## BiZnTiLa2AsO2 in I212121, No. 24
SevenNet-l3i5 (machine-learned potential) results
enthalpy of mixing ΔH_mix from the P-4m2 end members La2TiZnAs2O2 and La2TiZnBi2O2: -1.935 meV per atom

## Bi3Zn2Ti2La4AsO4 in Fmm2, No. 42
hybrid DFT (HSE06) results
remark: doubtful: it includes the strain energy of another functional's geometry
enthalpy of mixing ΔH_mix from the P-4m2 end members La2TiZnAs2O2 and La2TiZnBi2O2: 8.247 meV per atom